DFT results

formula; space group; case; theory; volume [Å³ per atom]
Li₆MnCl₈; #225; -; RPBE; 20
ordered Ta₀.₅Nb₀.₅N; #38; Amm2 order with 42% unlike pairs; PET-OMAD-S (machine-learned potential); 11
Be₃Zn₃S₄Se₂; #8; -; PBE; 18
SrPbTi2O6; Cmcm; -; MACE-MPA-0 (machine-learned potential); 12
TaNb₂VO₁₀; #6; -; PBE+D3(BJ); 12
ordered Zr₀.₅Ti₀.₅PdSi₂; #6; +2% biaxial strain in the (100) plane; PBEsol; 16
ordered In₀.₅GaAl₀.₅O₃; #8; -1% biaxial strain in the (010) plane; MACE-MPA-0 (machine-learned potential); 11
MoSiC₂; #156; +0.8% biaxial strain in the (0001) plane; PET-OMat-S (machine-learned potential); 12